{"formula": "InGaZnO4 in a low-density amorphous state at 4.75 g/cm³", "case": "O atom (bonded to 2 Ga; to 1 In and 2 Ga without the defect; 3.57 Å from the defect) at an O vacancy holding one H (charge -1; as H on metal; the missing O was bonded to 2 In and 1 Ga; nearest metals Ga at 1.9 Å, In at 2.0 Å, In at 2.2 Å, Zn at 3.3 Å and Zn at 3.4 Å)", "xc": "HSE06 on r2SCAN geometries", "remark": "such values missed their lab check; a learned potential made the glass; the structure isn't a minimum in HSE06; metals trap two of the electrons, and in HSE06 such forms are almost never as stable as charge +1", "oxygen-17 quadrupolar coupling C_Q [MHz]": -4.84}